Within PW91, a 2D slab of CoTe2 (bilayer, 180° twist, Te on top of Co) is found to have a density of states within about 0.2 eV of the Fermi level of 0.595 states/eV per atom. A sheet of BiSbSeTe2 (two layers, parallel, Te over Sb) was studied in r²SCAN+rVV10 (remark: doubtful), where its electron affinity equals 4.3 eV.